DFT results

compound	system	theory	remark	result
a-GaZnO (Ga:Zn = 1:1)	O atom (bonded to 3 Ga at 1.85 to 2.01 Å), non-defective cell, melt-quench realization 2	HSE06 on r2SCAN geometries	such values missed their lab check; a learned potential made the glass	NQCC C_Q for ¹⁷O 6.18 MHz
aqueous cleavage of the Si-O bond of SiF3-OSi(CH3)3 (a cluster model of a silylated oxide or low-k film) by F⁻	1 M etchant, 3 more waters treated explicitly, associative channel	ωB97M-V/C-PCM//B3LYP-D4	this method missed its lab check	Gibbs energy of activation at 25 °C taken as the largest increase from the reactants or any preceding minimum 48.0 kJ/mol; base-10 logarithm of the per-bond Eyring rate in s⁻¹ at 25 °C and an etchant concentration of 1 mol L⁻¹ 4.4